DFT results

Formula  Space group  Theory  Bulk modulus B<sub>0</sub> [GPa]
HgPb<sub>6</sub>Se<sub>7</sub>  I4/mmm  GFN1-xTB (tight binding)  90